Calculated properties

Calculations on Sb on the Si site at the coincidence interface between the (110) face of tetragonal MoSi₂ and two graphene layers (most compressed Si lattice site, one substitutional solute per 0.71 nm² of interface, 4:13 surface-cell coincidence, 13.9° rotation between lattices, graphene strain 2.1% / 1.8%) with r²SCAN+rVV10 (remark: not checked against measurements; an idealized interface, with no sites tried inside the graphene) yield a segregation energy from a substitutional site in bulk MoSi2 (negative if bound) of -0.02 eV.

Calculations on MoSi₂ (P6₂22, No. 180) (C40 phase, under uniaxial tensile stress along [21̄1̄0]) with r2SCAN meta-GGA (remark: treated as a metal, though r2SCAN gives it a small gap) yield a transverse strain (perpendicular to the load and to [0001], at 1% tensile strain) of -0.1 %, a transverse strain (perpendicular to the load and to [0001], at 2.5% tensile strain) of -0.2 %, a transverse strain (perpendicular to the load and to [0001], at 5% tensile strain) of -0.3 %, a transverse strain (perpendicular to the load and to [0001], at 7.5% tensile strain) of -0.4 %, a transverse strain (perpendicular to the load and to [0001], at 10% tensile strain) of -0.4 % and a transverse strain (perpendicular to the load and to [0001], at 12.5% tensile strain) of -0.4 %.

With PBEsol ΔSCF on r²SCAN geometries, we obtain for a complex of F substituting for O and La substituting for Zr (F_O–La_Zr) in monoclinic ZrO₂ (P2₁/c, No. 14) (charge 0, on the O site with 3 Zr at 2.05 to 2.16 Å, atom: Zr with 6 O at 2.06 to 2.18 Å and 1 F at 2.19 Å, 2.2 Å from the defect) (remark: such values missed their lab check, which had only other elements) a core-level Zr 3d binding-energy shift (relative to the perfect crystal) of 0.28 eV.

With B3LYP-D4/C-PCM, we obtain for the first transition state in the aqueous cleavage of the Ti-O bond of TiF3-OTi(OH)3 (a cluster model of TiO2) by H3PO4 (3 further explicit waters, etchant at 1 mol/L, a path on which the metal first binds the new group; at this point: Ti-O forms) a Ti-O distance (bond to the leaving group) of 1.802 Å, a magnitude of the imaginary frequency of 79 cm-1, a Ti-O distance (forming bond) of 3.011 Å and an angle between the forming bond and the bond to the leaving group of 71 degrees.

With harmonic transition-state theory on r²SCAN+rVV10//rev-vdW-DF2, we obtain for CH₃CH₂CH₃* → CH₃CH₂CH₂* + H* on Ir(100) (remark: the same calculation in rev-vdW-DF2 missed its lab check on barriers) a log10 of the forward rate constant in s⁻¹ (200 °C) of 10.0, a log10 of the forward rate constant in s⁻¹ (300 °C) of 10.4, a log10 of the forward rate constant in s⁻¹ (400 °C) of 10.7, a log10 of the backward rate constant in s⁻¹ (300 °C, per site at unit coverages) of 5.8 and a log10 of the reaction probability per collision from the gas (300 °C) of -0.2.

With HSE06 on r²SCAN geometries (VASP), we obtain for P_Se at the (0001) I2 stacking fault in CdSe (P6₃mc, No. 186) (-1 charge state, referenced to the corresponding bulk site on the energetically favored side of the polar fault) (remark: not checked against measurements; uncertain by about 0.01 eV from the potential step across the fault) a site energy (0.4 Å from the fault's middle towards the anion face, in cubic stacking) of 0.016 eV and a site energy (3.1 Å from the fault's middle towards the cation face, in cubic stacking) of -0.002 eV.

With r²SCAN+rVV10, we obtain for RuO₄ on clean Pt(111) (0.94 intact molecules per nm²) (remark: this method missed its lab check) an adsorption energy (negative if bound) of -2.34 eV.

Calculations on F substituting for As (F_As) in cubic GaAs (total magnetization (μB): 0 for q = +2, 1 for q = +1) with HSE06 + one-dimensional multiphonon theory (remark: one charge is never the lowest (negative U); from an extrapolated curve; such values missed their lab check badly, and real capture can be far faster) yield a direct multiphonon capture cross-section at 300 K (hole capture at charge +1) of 3.5e-16 cm², a direct multiphonon capture cross-section at 150 K (hole capture at charge +1) of 1.3e-16 cm², a direct multiphonon capture cross-section at 450 K (hole capture at charge +1) of 4.6e-16 cm², a direct multiphonon capture coefficient at 300 K (hole capture at charge +1) of 5.3e-09 cm³/s and an activation energy of the capture cross-section near 300 K (hole capture at charge +1) of 0.02 eV.